## Tl$_{2}$RhF$_{6}$ (space group Fm-3m), -1% uniaxial strain along [110]
PBEsol results
atomic volume: 16.8 Å³/atom

## WMoRuCo$_{5}$ (space group C2)
PBEsol results
atomic volume: 11.6 Å³/atom